Calculated properties

| crystal | symmetry | system | method | remark | result |
|---|---|---|---|---|---|
| magnesium zinc oxide Mg₄ZnO₅ | #12 | (101) facet | the study of adsorption in HSE06+D4 (starting from r2SCAN's structures) | at this coverage | adsorption energy ΔE_H calculated with HSE06+D4 1.481 eV |
| YAP (yttrium monoaluminate) | - | - | r2SCAN (on a learned potential's structures, which DFT didn't relax again where its forces were small, with any size correction from that potential's own relaxations) | - | activation barrier for interstitial hydrogen migration in three dimensions 0.596 eV |
| GaCuOS | #129 | - | r²SCAN | - | crystallographic density Dx 4.96 g/cm³; energy relative to competing phases 134 meV per atom; cohesive energy per atom 4.16 eV per atom |
| Rh₈PbSr₇Te₈O₄₈ | #1 | - | r²SCAN | the magnetic order is undecided | largest atomic magnetic moment 0.50 μB; μ0M 0.02 T; energy by which FM order is favored over the best competing order -1 meV per magnetic atom |
| tungsten rhenium boride WReB | #69 | - | r²SCAN | - | V/N 11.9 A^3/atom |
| cadmium pyroantimonate | #227 | (211) facet, atoms: as cut | r²SCAN | - | IE (semilocal DFT) 5.78 eV; depth of the conduction band minimum below the vacuum level in semilocal DFT 4.46 eV |
| ZrTiIr intermetallic | #62 | (101) facet | r²SCAN | - | surface formation energy 2.09 J/m2 |
| IrTeI | #59 | - | r2SCAN+rVV10 | - | E_f -0.22 eV per atom |